Calculated properties

| Compound | Space group | Case | Method | Remark | Result |
|---|---|---|---|---|---|
| KSrNb2O6 | Cmmm | - | BEEF-vdW | - | DOS near EF (about ±0.4 eV) 0.189 states/eV per atom |
| Nb3Ru4Al | P4/mmm | neutral Al-on-Nb antisite (14-fold site), 32-atom cell | HSE06 | - | DOS near EF (about ±0.4 eV) 0.528 states/eV per atom |
| PdPtRhSn | Pmmm, no. 47 | - | TM | - | DOS near EF (about ±0.4 eV) 0.768 states/eV per atom |
| trichromium dicarbide | Cmcm, no. 63 | W_Cr defect (site 1 of 2), 1/18 substitution | AM05 | - | DOS near EF (about ±0.4 eV) 0.748 states/eV per atom |
| 4H(b)-tantalum(IV) selenide | - | substitutional vanadium on the tantalum site (site 2 of 2), V doping level: 25% | GGA-PBEsol | - | DOS near EF (about ±0.4 eV) 0.517 states/eV per atom; highest spin magnetic moment among all atomic sites 1.090 Bohr magnetons |
| HfS2TaTe2 | P3m1, no. 156 | As_S defect (next to 3 Ta), 1/8 substitution | HSE06+D3(BJ) | - | DOS near EF (about ±0.4 eV) 0.348 states/eV per atom |
| F6Tl2V | Fm-3m, no. 225 | neutral Tl_V defect, supercell of 36 atoms | r²SCAN | doubtful: the cells may be in different spin or electronic states, so their differences needn't come from the stated change | DOS near EF (about ±0.4 eV) 0.131 states/eV per atom |
| Ge2PdZr2 | C2/m, no. 12 | - | r²SCAN+D3(BJ) | - | DOS near EF (about ±0.4 eV) 0.446 states/eV per atom |
| C3Hf4Sb | P63/mmc, no. 194 | P_C defect (site 1 of 2), 1/18 substitution | SG4 | doubtful | DOS near EF (about ±0.4 eV) 0.346 states/eV per atom |
| WMo2Ru5 | Fmm2 | - | LDA (VWN) | - | DOS near EF (about ±0.4 eV) 0.845 states/eV per atom |
| Sn2Si6C5Ge3 | Pm | - | optB88-vdW | - | DOS near EF (about ±0.4 eV) 0.162 states/eV per atom |
| In7Pd3 | Im-3m, no. 229 | Sb_Pd defect, 1/12 substitution | HSE06 | - | DOS near EF (about ±0.4 eV) 0.245 states/eV per atom |
| Bi2S2Te | Fmmm | - | PBEsol+D3(BJ) | - | DOS near EF (about ±0.4 eV) 0.482 states/eV per atom |
| Al3Cu2Sr | Cmcm, no. 63 | neutral V_Cu defect, supercell of 24 atoms | r²SCAN | - | DOS near EF (about ±0.4 eV) 0.277 states/eV per atom |
| Mg14CuBi | P-6m2 | Mn substituting for Mg (next to 12 Mg), 1 in 28 | PBEsol+SOC | - | DOS near EF (about ±0.4 eV) 0.451 states/eV per atom; total spin magnetic moment of the cell 3.215 Bohr magnetons; highest spin magnetic moment among all atomic sites 3.590 Bohr magnetons; max. abs. orbital moment on a single atom 0.011 Bohr magnetons |
| CuAl2-type Ta2Ni | I4/mcm | - | HSE06 | - | DOS near EF (about ±0.4 eV) 0.677 states/eV per atom |